[r²SCAN+rVV10] Sr4NCl5 (space group No. 12): mean Bader charge (Sr) = 1.53 e, mean Bader charge (N) = -2.03 e, mean Bader charge (Cl) = -0.82 e